* Hf6Os7Al16 [Fm-3m]: r2SCAN total magnetic moment per atom 0.00 Bohr magnetons per atom
* Ho2O2S [P-3m1]: r2SCAN (remark: 4f moments left out) total magnetic moment per atom 0.00 Bohr magnetons per atom
* ilmenite-type MgGeO3 [R-3]: r²SCAN+rVV10 total magnetic moment per atom 0.00 Bohr magnetons per atom
* MgCN2 [R-3m]: rev-vdW-DF2 total magnetic moment per atom 0.00 Bohr magnetons per atom
* BiCuOSe [P4/nmm]: r2SCAN total magnetic moment per atom 0.00 Bohr magnetons per atom
* TmNiGe [Pnma]: r2SCAN (remark: 4f moments left out) total magnetic moment per atom 0.00 Bohr magnetons per atom
* Sr2ZnAl [R3m]: r2SCAN (remark: the magnetic order is undecided) total magnetic moment per atom 0.04 Bohr magnetons per atom
* CuHgMn2O6 [P1]: r²SCAN+U total magnetic moment per atom 0.00 Bohr magnetons per atom
* LaVO4 [P21/c]: HSE06+D3 total magnetic moment per atom 0.00 Bohr magnetons per atom
* Pr3Ni4Ga2 [C2/m]: r2SCAN (remark: 4f moments left out) total magnetic moment per atom 0.00 Bohr magnetons per atom
* ordered Pd2Sb0.5As0.5 [Cmc21]: r²SCAN+rVV10 total magnetic moment per atom 0.00 Bohr magnetons per atom
* ZnInAsSe [Pmn21]: HSE06 total magnetic moment per atom 0.00 Bohr magnetons per atom
* Gd3AlO6 [P-1]: r2SCAN total magnetic moment per atom 0.00 Bohr magnetons per atom
* BiIn2Se4 [Imma]: r²SCAN+rVV10 total magnetic moment per atom 0.00 Bohr magnetons per atom
* SrMnSeO6 [P312]: r²SCAN+U total magnetic moment per atom 0.00 Bohr magnetons per atom
* PdSi64 [P-43m]: r2SCAN total magnetic moment per atom 0.00 Bohr magnetons per atom
* SrMnGe2O6 [C2/c]: r²SCAN+U total magnetic moment per atom 0.00 Bohr magnetons per atom
* ordered Sc0.125Al0.875N [Cm]: r2SCAN total magnetic moment per atom 0.00 Bohr magnetons per atom
* Bi2Ga4O9 [Pbam]: r²SCANh total magnetic moment per atom 0.00 Bohr magnetons per atom
* ordered BeSe0.75S0.25 [P-4m2]: r²SCAN+rVV10 total magnetic moment per atom 0.00 Bohr magnetons per atom
* SmAuSn [P63mc]: r2SCAN (remark: 4f moments left out) total magnetic moment per atom 0.00 Bohr magnetons per atom
* TaNiAs [Pnma]: r²SCAN+rVV10 total magnetic moment per atom 0.00 Bohr magnetons per atom
* Er2SnC [P63/mmc]: r2SCAN (remark: 4f moments left out) total magnetic moment per atom 0.00 Bohr magnetons per atom
* Li3Cd2In3 [Immm]: r²SCAN+rVV10 total magnetic moment per atom 0.00 Bohr magnetons per atom
* BaAg2As2 [I4/mmm]: PBEsol total magnetic moment per atom 0.00 Bohr magnetons per atom
* Ba4PtO6 [R-3c]: r2SCAN total magnetic moment per atom 0.00 Bohr magnetons per atom
* wurtzite-stannite Cu2ZnGeS4: HSE06 total magnetic moment per atom 0.00 Bohr magnetons per atom
* MnFe4Ga [P-3m1]: r2SCAN total magnetic moment per atom 2.18 Bohr magnetons per atom
* MoTe2 [P63/mmc]: HSE06+D3 total magnetic moment per atom 0.00 Bohr magnetons per atom
* HfTi2C2 [R-3m]: r2SCAN total magnetic moment per atom 0.00 Bohr magnetons per atom
* ThO2 [Fm-3m]: HSE06 total magnetic moment per atom 0.00 Bohr magnetons per atom
* ScSb [P63/mmc]: r²SCAN+rVV10 total magnetic moment per atom 0.00 Bohr magnetons per atom